Within r²SCAN+U with independent particles and HSE06's gap, orthorhombic Li2FeRhO4 (space group Imma, orthorhombic) (gap: HSE06, wavelength: 193, thickness: 500) is found to have an α(193 nm) of 101.81 per μm, a photovoltaic efficiency limit for an absorber thickness of 500 nm of 13.1 % and an ε∞ (IPA) of 5.20.
rhombohedral Ag2CoFeO4 (space group R-3m, rhombohedral) (gap: own, wavelength: 193, thickness: 500) was studied in r²SCAN+U with independent particles and r²SCAN+U's gap, where its α(193 nm) equals 105.65 per μm, its photovoltaic efficiency limit for an absorber thickness of 500 nm equals 21.5 % and its ε∞ (IPA) equals 7.89.